DFT results

TASK gives an O vacancy near the interface of monoclinic HfO2(001) on amorphous SiO2 (m-HfO2 side of interface 2, defect-interface separation 0.8 Å) (remark: one site in one model; the same calculation in HSE06 missed its lab check) a height of the +1/0 charge-state transition level above the valence band maximum of monoclinic HfO2 of 3.79 eV and a height of the 0/-1 charge-state transition level above the valence band maximum of monoclinic HfO2 of 5.03 eV.